crystal & space group & system & experiment & functional & remark & result \\
\hline
monoclinic CoPtBr$_6$ & C2/m, No. 12 & collinear AFM, moments changing sign from one (001) plane to the next & - & B1WC & - & magnetic moment per atom 0.00 μB per atom \\
tetragonal CaPd$_2$GeSi & P4/nmm, No. 129 & - & - & r²SCAN & - & volume per atom 18.1 Å³ per atom \\
triclinic C$_7$H$_{16}$F$_3$NO$_3$S & P-1, No. 2 & - & - & r2SCAN+rVV10 & doubtful: the cell isn't fully relaxed & conduction-band effective mass 1.10 m_e \\
Ga3BiTe2 & I4/mmm & - & - & vdW-DF3-opt1 & - & average DOS within approximately ±0.2 eV of the Fermi level 0.375 states/eV per atom \\
2H-tungsten(IV) telluride & - & - & - & HSE03 & - & computed smallest direct gap 1.218 eV \\
orthorhombic Nb$_3$TiO$_8$ & Pmmm, No. 47 & - & - & LDA & - & average DOS within approximately ±0.4 eV of the Fermi level 0.510 states/eV per atom \\
cubic MgTaCo$_2$ & Fm-3m, No. 225 & in the unit cell of MgZrCo$_2$ & - & MS1 & - & magnetic moment per atom 0.27 μB per atom \\
monoclinic Zn$_2$SSe & Cm, No. 8 & - & - & r²SCAN & - & hole effective mass m$_h$* harmonically averaged over directions 0.405 m_e \\
tetragonal bismuth(III) oxybromide & - & -4.5% biaxial strain parallel to (001), zero out-of-plane strain & unstrained BiOBr (P4/nmm): band gap = 2.8 eV & GW (G₀W₀@PBE) & - & computed band-gap energy 3.46 eV \\
Sr2PdLiAs2 & P-6m2 & +1% uniaxial strain along [010] & - & revTPSS & - & average DOS within approximately ±0.2 eV of the Fermi level 0.522 states/eV per atom \\
monoclinic Na$_2$GeN$_2$ & C2/m, No. 12 & - & - & PBEsol & doubtful & hole effective mass m$_h$* harmonically averaged over directions 1.797 m_e \\
orthorhombic Bi$_3$NbO$_7$ & C222$_1$, No. 20 & biaxially strained by +2.4% in the (010) plane & - & TM & - & computed band-gap energy 1.99 eV \\
monoclinic Y$_2$TaNbO$_8$ & P2, No. 3 & - & - & HSE06 & - & onset energy of strong light absorption (abs. coeff. 10/μm) 5.794 eV; reflectance at 589 nm 13.70 %; real part of the complex refractive index at 589 nm 2.175; imaginary part of the refractive index at 589 nm 0.000; real part of the complex refractive index at 193 nm 3.060; imaginary part of the refractive index at 193 nm 0.785 \\
hexagonal Na$_2$AgAuS$_2$ & P-6m2, No. 187 & - & - & PBEsol & - & frequency of the lowest Γ-point optical mode (negative values denote imaginary frequencies) 40.40 cm-1 \\
cubic Mn$_2$CoGe & F-43m, No. 216 & pressurized to 4 GPa & - & r²SCAN & doubtful & average DOS within approximately ±0.2 eV of the Fermi level 0.463 states/eV per atom; average Fermi velocity 2.637 10⁵ m/s; spin polarization P close to the Fermi level 91.77 %; largest single-site spin moment (m$_{max}$) 3.369 μB \\
orthorhombic Ir$_2$Co$_3$PtAl$_2$ & Pmmm, No. 47 & biaxially strained by -0.5% in the (001) plane & - & r²SCAN & - & average DOS within approximately ±0.2 eV of the Fermi level 0.485 states/eV per atom; spin polarization P close to the Fermi level -39.32 %; largest single-site spin moment (m$_{max}$) 1.973 μB; strain energy E$_s$ 0.646 meV per atom; average of the two in-plane principal stresses (tension taken as positive) -1.440 GPa \\